First-principles data

| crystal | space group | system | method | N(E) within ~0.4 eV of E_F [states/eV per atom] | spin polarization around the Fermi energy [%] | M_tot per cell [Bohr magnetons] | maximum site-projected spin moment [Bohr magnetons] |
|---|---|---|---|---|---|---|---|
| Sr2RuZnO6 | I4/m | neutral O vacancy (6-fold site), 40-atom cell | GAM | 0.348 | 56.60 | 8.585 | 1.830 |